First-principles data

the reaction Mo(C2H5)F2* → Mo(C2H5)F* + F* on Mo(110) was studied in rev-vdW-DF2 (remark: this method puts whole depositions too far uphill), where its ΔE of reaction with adsorbates at infinite separation equals -0.41 eV.